DFT results

Within r2SCAN+D3(BJ)-ATM, CsPdBr3 (cesium palladium bromide) (C2/m) is found to have an average volume per atom of 36 Å3/atom.

Within DFT (PBEsol), intermetallic TaCu2Al (P4/mmm) is found to have a lowest optical phonon frequency at Γ (imaginary shown as negative) of 131.2 1/cm, a phonon resistivity ρ_ph perpendicular to c at T = 300 K of 35.79 μΩ·cm, an e-ph resistivity at 300 K (I ∥ c) of 22.69 μΩ·cm, an electron-phonon interaction constant lambda of 0.453 and a conduction-electron mean free path at 300 K of 4.132 nm.

Within r2SCAN meta-GGA, As1 Ga2 In1 N2 (P3m1) (15 GPa) is found to have a ΔV/V of -9.995 %.

ScNiRhSi2 (I-4m2) was studied in SevenNet-l3i5 (machine-learned potential), where its average volume per atom equals 15 Å3/atom.